Calculated properties

Ti6Ge2Si (#189)
functional: DFT-r2SCAN
volume: 16.1 Å³ per atom

Ru4Be3Si (P4/mmm)
functional: DFT-r2SCAN
volume: 11.1 Å³ per atom

BiInHf2O8 (#3)
functional: DFT-r2SCAN
volume: 12.7 Å³ per atom

Zr2Ta2GaB6 (#187)
functional: DFT-r2SCAN
volume: 11.2 Å³ per atom

Er2RuIr (Fm-3m)
functional: DFT-r2SCAN
volume: 18.9 Å³ per atom

ZnMnO2 (#156)
functional: DFT-r2SCAN
volume: 12.4 Å³ per atom

InZr2SnTe2 (P-4m2)
functional: DFT-r2SCAN
volume: 24.4 Å³ per atom

ZrNi2RuBe2 (Cmmm)
functional: DFT-r2SCAN
volume: 12.0 Å³ per atom